DFT results

hybrid DFT (HSE06) gives the (100) surface of CaZn2Al2 (I4/mmm) (4.1 Å slab) a density of states within about 0.2 eV of the Fermi level of 0.480 states/eV per atom. hybrid DFT (HSE06) gives the (010) surface of Ag5In2Sn2 (P-1) (20.3 Å slab) a density of states within about 0.2 eV of the Fermi level of 0.316 states/eV per atom. DFT (PBEsol) predicts that the (110) surface of BaSrAl2 (Cmcm) (13.1 Å slab) has a density of states within about 0.2 eV of the Fermi level of 0.999 states/eV per atom. mBEEF predicts that the (100) surface of Pt7Ga2Sn (I4/mmm) (6.1 Å slab) has a density of states within about 0.2 eV of the Fermi level of 0.552 states/eV per atom. DFT (PBEsol) gives the (10-11) surface of AlB2-type ScB2 (17.1 Å slab) a density of states within about 0.2 eV of the Fermi level of 0.319 states/eV per atom. r2SCAN+SOC gives the (11-20) surface of RhPd (P3m1) (5.4 Å slab) a density of states within about 0.2 eV of the Fermi level of 1.690 states/eV per atom. hybrid DFT (HSE06) gives the (100) surface of CaZnGa3 (I-4m2) (8.3 Å slab) a density of states within about 0.2 eV of the Fermi level of 0.313 states/eV per atom. hybrid DFT (HSE06) gives the (110) surface of IrNi5 (C2/m) (12.8 Å slab) (remark: doubtful: the cells may be in different spin or electronic states, so their differences needn't come from the stated change) a density of states within about 0.2 eV of the Fermi level of 0.240 states/eV per atom, a spin polarisation near the Fermi level of -11.79 % and a largest spin moment on one atom of 1.222 μB.